DFT results

a-InGaZnO (In:Ga:Zn = 2:3:1), O atom (bonded to 3 In and 1 Zn at 2.03 to 2.34 Å), defect-free, melt-quenched sample 7 by HSE06 on r2SCAN geometries (remark: such values missed their lab check; a learned potential made the glass) → nuclear quadrupole coupling constant C_Q of ¹⁷O 3.39 MHz
amorphous Ga-Zn oxide (Ga:Zn = 2:1), O atom (bonded to 1 Ga and 2 Zn; 2.68 Å from the defect) at an O vacancy with one H 3.4 Å away (charge +1; as H on metal; the missing O was bonded to 2 Ga and 1 Zn; the metals nearest to the vacant site are Ga at 1.7 Å, Ga at 2.0 Å, Zn at 2.1 Å, Ga at 3.3 Å and Zn at 3.4 Å) by HSE06 on r2SCAN geometries (remark: such values missed their lab check; a learned potential made the glass) → nuclear quadrupole coupling constant C_Q of ¹⁷O 5.53 MHz
amorphous In-Ga oxide (In:Ga = 1:2), O atom (bonded to 3 Ga; 2.91 Å from the defect) at an O vacancy (charge +2; the missing O was bonded to 3 Ga; nearest metals Ga at 2.1 Å, Ga at 2.4 Å, Ga at 2.5 Å, In at 3.2 Å and Ga at 3.3 Å) by HSE06 on r2SCAN geometries (remark: such values missed their lab check; a learned potential made the glass) → nuclear quadrupole coupling constant C_Q of ¹⁷O 5.43 MHz
amorphous In-Zn oxide (In:Zn = 1:5), O atom (bonded to 2 In and 2 Zn; 2.81 Å from the defect) at an O vacancy holding one H (charge +1; as H on metal; the missing O was bonded to 2 In and 2 Zn; nearest metals Zn at 1.9 Å, In at 2.2 Å, In at 2.4 Å, Zn at 2.7 Å and Zn at 3.6 Å) by HSE06 on r2SCAN geometries (remark: such values missed their lab check; a learned potential made the glass) → nuclear quadrupole coupling constant C_Q of ¹⁷O -3.41 MHz
amorphous In-Zn oxide (In:Zn = 1:1), O atom (bonded to 3 In and 1 Zn at 1.89 to 2.48 Å), defect-free, quenched sample 7 by HSE06 on r2SCAN geometries (remark: such values missed their lab check; a learned potential made the glass) → nuclear quadrupole coupling constant C_Q of ¹⁷O 3.03 MHz
amorphous oxide of In and Ga in the atomic ratio 1:5, O atom (bonded to 1 In and 2 Ga at 1.89 to 2.10 Å), defect-free, melt-quenched sample 4 by HSE06 on r2SCAN geometries (remark: such values missed their lab check; a learned potential made the glass) → nuclear quadrupole coupling constant C_Q of ¹⁷O 6.39 MHz
a-InGaZnO (In:Ga:Zn = 1:1:4), O atom (bonded to 1 In, 1 Ga and 1 Zn; 3.93 Å from the defect) at interstitial H (charge +1; as a hydroxyl; nearest metals Zn at 2.3 Å, Ga at 2.6 Å, Ga at 2.7 Å, In at 2.9 Å and Zn at 2.9 Å) by r2SCAN (remark: such values missed their lab check; a learned potential made the glass) → nuclear quadrupole coupling constant C_Q of ¹⁷O 4.93 MHz, EFG asymmetry parameter η 0.11
amorphous In-Zn oxide (In:Zn = 2:1), O atom (neighbours In at 2.12 Å (which has 6 O), In at 2.12 Å (3 O), In at 2.13 Å (5 O), In at 2.42 Å (6 O); 2.65 Å from the defect) at an O vacancy holding two H (charge 0; as two H on metals; the missing O was bonded to 4 In; nearest metals In at 1.7 Å, In at 2.4 Å, In at 2.4 Å, In at 2.8 Å and Zn at 3.7 Å) by r2SCAN (remark: such values missed their lab check; a learned potential made the glass; includes a lasting rearrangement of the glass) → nuclear quadrupole coupling constant C_Q of ¹⁷O 2.97 MHz, EFG asymmetry parameter η 0.52
amorphous Ga2O3, O atom (bonded to 3 Ga at 1.83 to 2.07 Å), defect-free, quenched sample 7 by HSE06 on r2SCAN geometries (remark: such values missed their lab check; a learned potential made the glass) → nuclear quadrupole coupling constant C_Q of ¹⁷O 5.47 MHz
amorphous Ga-Zn oxide (Ga:Zn = 1:1), O atom (bonded to 1 Ga and 2 Zn; 3.11 Å from the defect) at an O vacancy holding one H (charge -1; as H on metal; the missing O was bonded to 2 Ga and 1 Zn; nearest metals Ga at 1.8 Å, Ga at 1.8 Å, Zn at 2.4 Å, Zn at 3.0 Å and Zn at 3.3 Å) by LAK on r2SCAN geometries (remark: such values missed their lab check; a learned potential made the glass; metals trap two of the electrons) → nuclear quadrupole coupling constant C_Q of ¹⁷O 3.74 MHz
amorphous In-Ga oxide (In:Ga = 2:1), O atom (bonded to 2 In and 1 Ga at 1.85 to 2.09 Å), defect-free, quenched sample 8 by HSE06 on r2SCAN geometries (remark: such values missed their lab check; a learned potential made the glass) → nuclear quadrupole coupling constant C_Q of ¹⁷O 5.59 MHz
amorphous In-Ga-Zn oxide (In:Ga:Zn = 1:4:1), O atom (bonded to 3 Ga and 1 Zn; 3.47 Å from the defect) at interstitial H (charge -1; as a hydroxyl; nearest metals Ga at 2.4 Å, In at 2.4 Å, Ga at 2.5 Å, Zn at 2.6 Å and Ga at 2.7 Å) by HSE06 on r2SCAN geometries (remark: such values missed their lab check; a learned potential made the glass; metals trap two of the electrons, and in HSE06 such forms are almost never as stable as charge +1) → nuclear quadrupole coupling constant C_Q of ¹⁷O -1.14 MHz
amorphous In-Ga-Zn oxide (In:Ga:Zn = 1:1:2), O atom (bonded to 2 Ga and 1 Zn; 3.18 Å from the defect) at an O vacancy (charge +2; the missing O was bonded to 4 Zn; nearest metals Zn at 2.2 Å, Zn at 2.5 Å, Zn at 2.6 Å, Ga at 3.3 Å and Ga at 3.6 Å) by LAK on r2SCAN geometries (remark: such values missed their lab check; a learned potential made the glass) → nuclear quadrupole coupling constant C_Q of ¹⁷O 5.10 MHz
amorphous oxide of In and Ga in the atomic ratio 3:1, O atom (bonded to 4 In at 2.11 to 2.28 Å), defect-free, melt-quenched sample 6 by r2SCAN (remark: such values missed their lab check; a learned potential made the glass) → nuclear quadrupole coupling constant C_Q of ¹⁷O -1.27 MHz, EFG asymmetry parameter η 0.48
amorphous oxide of Ga and Zn in the atomic ratio 1:5, O atom (bonded to 1 Ga and 3 Zn; 3.11 Å from the defect) at an O vacancy holding one H (charge -1; as H on metal; the missing O was bonded to 1 Ga and 2 Zn; nearest metals Ga at 1.5 Å, Zn at 1.5 Å, Zn at 1.9 Å, Zn at 3.1 Å and Zn at 3.2 Å) by LAK on r2SCAN geometries (remark: such values missed their lab check; a learned potential made the glass; it may ionize in a larger cell; metals trap two of the electrons, and in HSE06 such forms are almost never as stable as charge +1) → nuclear quadrupole coupling constant C_Q of ¹⁷O 1.96 MHz
amorphous In-Ga-Zn oxide (In:Ga:Zn = 5:1:3), O atom (bonded to 2 In and 2 Zn; 3.41 Å from the defect) at an O vacancy (charge +2; the missing O was bonded to 2 In and 2 Zn; nearest metals Zn at 1.8 Å, Zn at 2.0 Å, In at 2.4 Å, In at 2.4 Å and Ga at 3.1 Å) by LAK on r2SCAN geometries (remark: such values missed their lab check; a learned potential made the glass; includes a lasting rearrangement of the glass) → nuclear quadrupole coupling constant C_Q of ¹⁷O -2.03 MHz